According to r²SCAN+rVV10, a neutral Pt-site vacancy (VPt) (next to 6 Se) in trigonal Pt₂SSe₂Te in P3m1 (24 atoms per supercell) has an electronic density of states near the Fermi level (within about 0.4 eV) of 0.304 states/eV per atom.
According to GGA-PBEsol, Zn substituting for Cu (ZnCu) in fluorite-type CuAl₂ in Fm3̄m (on 1 of 8 sublattice sites) has an electronic density of states near the Fermi level (within about 0.4 eV) of 0.274 states/eV per atom.
According to LAK, a neutral S-site vacancy (VS) (site 4 of 4) in hexagonal niobium tungsten tin sulfide (NbW₂SnS₈) in P6̄m2 (36 atoms per supercell) (remark: doubtful: the cells may differ in a second way, such as a distortion that only some of them made, so their differences needn't come from the stated change) has an electronic density of states near the Fermi level (within about 0.4 eV) of 0.221 states/eV per atom.
According to r²SCAN, Sn substituting for Al (SnAl) (next to 8 Al, 3 Mo and 1 Ti) in monoclinic intermetallic TiMoAl₆ in C2/m (on 1 of 18 sublattice sites) has an electronic density of states near the Fermi level (within about 0.4 eV) of 0.296 states/eV per atom.
At the DFT-LDA level, tetragonal Al₂PN in P4̄m2 shows an electronic density of states near the Fermi level (within about 0.4 eV) of 0.092 states/eV per atom.
According to AM05, epsilon-TiH₂ in I4/mmm (with +1.6% equibiaxial strain applied parallel to (001)) (remark: doubtful: the average over energy may be far from the value at the Fermi level itself, and can even change the other way) has an electronic density of states near the Fermi level (within about 0.4 eV) of 0.344 states/eV per atom.
At the GGA-PBEsol level, a neutral Ti-site vacancy (VTi) in rhombohedral sodium titanium oxide (NaTiO₂) in R3m (28 atoms per supercell) (remark: doubtful: the average over energy may be far from the value at the Fermi level itself, and can even change the other way) shows an electronic density of states near the Fermi level (within about 0.4 eV) of 0.344 states/eV per atom.
According to GGA-PBEsol, a neutral Sb-on-Cd antisite (4-fold site) in SrCd2PSb in P3m1 (30-atom cell) has an electronic density of states near the Fermi level (within about 0.4 eV) of 0.139 states/eV per atom.
According to DFT-LDA, Cu substituting for Co (CuCo) in trigonal cobalt nickel silicide (CoNi₂Si₆) in P3̄m1 (on 1 of 4 sublattice sites) (remark: doubtful) has an electronic density of states near the Fermi level (within about 0.4 eV) of 0.266 states/eV per atom.
At the GGA-PBE level, trigonal intermetallic NiCuAl in P3m1 shows an electronic density of states near the Fermi level (within about 0.4 eV) of 0.581 states/eV per atom.
According to GGA-PBE, Pb substituting for Ti (PbTi) (site 1 of 2) in monoclinic zirconium titanium nitride (Zr₂Ti₃N₅) in C2/m (on 1 of 9 sublattice sites) has an electronic density of states near the Fermi level (within about 0.4 eV) of 0.391 states/eV per atom.
According to r²SCAN, a neutral Ti vacancy (next to 2 Ir, 4 Ni and 5 Si) in Ti4IrNi3Si4 in Pm (24-atom cell) has an electronic density of states near the Fermi level (within about 0.4 eV) of 0.652 states/eV per atom.
At the DFT-LDA level, Bi substituting for Si (BiSi) (site 2 of 4) in monoclinic titanium tantalum silicide (TiTaSi₄) in P2₁/m (12.5% Bi doping) shows an electronic density of states near the Fermi level (within about 0.4 eV) of 0.481 states/eV per atom.
According to GGA-PBEsol, N substituting for O (N_O) (next to 1 Nb and 1 V) in orthorhombic vanadium niobium oxide (VNbO₄) in Imm2 (6.25% N doping) has an electronic density of states near the Fermi level (within about 0.4 eV) of 0.342 states/eV per atom, a degree of spin polarisation around E_F of 70.92 %, a total magnetic moment per cell of 6.853 Bohr magnetons and a maximum site-projected spin moment of 1.102 Bohr magnetons.
According to r²SCAN, a neutral In-site vacancy (VIn) (next to 1 N) in rhombohedral In₄NPAs₂ in R3m (32 atoms per supercell) has an electronic density of states near the Fermi level (within about 0.4 eV) of 0.270 states/eV per atom.
According to RPBE, Nb substituting for Mo (NbMo) in tetragonal rhenium molybdenum oxide (ReMoO₆) in P4mm (on 1 of 4 sublattice sites) has an electronic density of states near the Fermi level (within about 0.4 eV) of 0.155 states/eV per atom.
At the GGA-PBE level, a neutral W vacancy in W2B in I4/mcm (under -2% of biaxial strain in the (001) plane, 24-atom cell) shows an electronic density of states near the Fermi level (within about 0.4 eV) of 0.472 states/eV per atom.
At the vdW-DF2 level, a neutral Ba vacancy in BaHg in Pm-3m (32-atom cell) shows an electronic density of states near the Fermi level (within about 0.4 eV) of 0.737 states/eV per atom.
At the GGA-PBE level, Al substituting for Ga (AlGa) in trigonal intermetallic CdGa₂ in P3̄m1 (on 1 of 18 sublattice sites) (remark: doubtful) shows an electronic density of states near the Fermi level (within about 0.4 eV) of 0.346 states/eV per atom.
According to GGA-PBEsol, a neutral Ti-site vacancy (VTi) in orthorhombic intermetallic TiMo in Cmmm (32 atoms per supercell) has an electronic density of states near the Fermi level (within about 0.4 eV) of 1.075 states/eV per atom.
According to WC, Mo2AlC MAX phase in P63/mmc has an electronic density of states near the Fermi level (within about 0.4 eV) of 0.574 states/eV per atom.
At the GGA-PBEsol level, Zn substituting for Li (ZnLi) (site 2 of 2) in monoclinic lithium copper iron chloride (Li₄CuFeCl₈) in C2/m (on 1 of 8 sublattice sites) shows an electronic density of states near the Fermi level (within about 0.4 eV) of 0.295 states/eV per atom, a degree of spin polarisation around E_F of -75.63 %, a total magnetic moment per cell of 8.995 Bohr magnetons and a maximum site-projected spin moment of 3.464 Bohr magnetons.
At the GGA-PBEsol level, orthorhombic intermetallic TiMo₇ in Cmmm shows an electronic density of states near the Fermi level (within about 0.4 eV) of 0.540 states/eV per atom.
According to GGA-PBE, As substituting for Si (As_Si) in cubic vanadium gallium silicide (V₆GaSi) in Pm3̄ (on 1 of 4 sublattice sites) (remark: doubtful) has an electronic density of states near the Fermi level (within about 0.4 eV) of 1.258 states/eV per atom, a degree of spin polarisation around E_F of -7.26 % and a total magnetic moment per cell of 3.972 Bohr magnetons.
At the r²SCAN level, Ga substituting for Si (GaSi) in tetragonal thorium rhodium silicide (ThRh₂Si₂) in I4/mmm (on 1 of 10 sublattice sites) shows an electronic density of states near the Fermi level (within about 0.4 eV) of 0.508 states/eV per atom.
According to DFT-LDA, Ga substituting for Pb (GaPb) (8-fold site) in shandite-type Pb₂Ni₃Se₂ (25% Ga doping) (remark: doubtful) has an electronic density of states near the Fermi level (within about 0.4 eV) of 0.565 states/eV per atom, a total magnetic moment per cell of 0.000 Bohr magnetons and a maximum site-projected spin moment of 0.000 Bohr magnetons.
According to GGA-PBEsol, Ge substituting for Al (GeAl) (site 2 of 2) in D022 Al₃Ti in I4/mmm (on 1 of 27 sublattice sites) has an electronic density of states near the Fermi level (within about 0.4 eV) of 0.410 states/eV per atom.
At the r²SCAN+D3(BJ)-ATM level, a neutral O interstitial defect (Oᵢ) in A15 OsMo₃ in Pm3̄n (32 atoms per supercell) shows an electronic density of states near the Fermi level (within about 0.4 eV) of 0.842 states/eV per atom.
At the WC level, As substituting for Te (AsTe) (next to 3 Sn) in rhombohedral zirconium tin telluride (ZrSn₃Te₈) in R3̄m (12.5% As doping) shows an electronic density of states near the Fermi level (within about 0.4 eV) of 0.607 states/eV per atom.
At the r²SCAN level, rhombohedral Ti₄CN₃ in R3̄m shows an electronic density of states near the Fermi level (within about 0.4 eV) of 0.363 states/eV per atom.
At the r²SCAN level, Ta substituting for Ti (site 1 of 4) in Ti2SiGe in P21/m (1 in 16) shows an electronic density of states near the Fermi level (within about 0.4 eV) of 0.418 states/eV per atom.
According to DFT-LDA, Sb substituting for Se (SbSe) in hexagonal MoTiSe₂Te₂ in P6̄m2 (ε_biaxial = -0.8%, strain plane (0001) in the ordered-cell basis, doping level 1/8) (remark: doubtful: the average over energy may be far from the value at the Fermi level itself, and can even change the other way) has an electronic density of states near the Fermi level (within about 0.4 eV) of 0.656 states/eV per atom.